Calculated properties

With optPBE-vdW, we obtain for the neutral S_{Cr} defect in Cr4GaNiS8 in F-43m (28-atom cell) a density of states within about 0.4 eV of the Fermi level of 0.367 states/eV per atom, a spin polarisation near the Fermi level of 44.27 %, a net spin moment of the cell of 19.55 μB and a largest spin moment on one atom of 2.739 μB.
With HSE, we obtain for Au2InSr in P6_3/mmc a density of states within about 0.4 eV of the Fermi level of 0.384 states/eV per atom.
With BLYP, we obtain for CCrNTi in P-1 a density of states within about 0.4 eV of the Fermi level of 0.415 states/eV per atom and a largest spin moment on one atom of 2.008 μB.
Calculations on S5Se3TaW3 in P1 with GFN1-xTB (tight binding) yield a density of states within about 0.4 eV of the Fermi level of 0.391 states/eV per atom.
Calculations on the neutral V_{Ti} defect (15-fold site) in Al6Ti7 in R-3m (52-atom cell) with GGA-PBEsol yield a density of states within about 0.4 eV of the Fermi level of 0.875 states/eV per atom.
With HSE, we obtain for Cd substituting for Mg in MgLaCuGa in F-43m (1 in 8) a density of states within about 0.4 eV of the Fermi level of 0.358 states/eV per atom.
Calculations on Sb2AsS2 in C2/m with MS-PBEl yield a density of states within about 0.4 eV of the Fermi level of 0.026 states/eV per atom.
Calculations on vanadium incorporated on the W sublattice in B2 W0.5Mo0.5 in Pm-3m (1 in 16) with HSE yield a density of states within about 0.4 eV of the Fermi level of 0.372 states/eV per atom.
Calculations on the neutral V_{Au} defect (4-fold site) in Au2Ge2La in P4/nmm (30-atom cell) with r²SCAN yield a density of states within about 0.4 eV of the Fermi level of 0.374 states/eV per atom.
With r²SCAN, we obtain for ditungsten boride in I4/mcm a density of states within about 0.4 eV of the Fermi level of 0.506 states/eV per atom.
Calculations on the Ir_{Co} defect (6-fold site) in Co7Ge6Hf4 in Im-3m (1 in 14) with mBEEF yield a density of states within about 0.4 eV of the Fermi level of 0.477 states/eV per atom.
With GGA-PBEsol, we obtain for the O_{C} defect in CSi7Sn2 in R3m (1 in 4) a density of states within about 0.4 eV of the Fermi level of 0.140 states/eV per atom.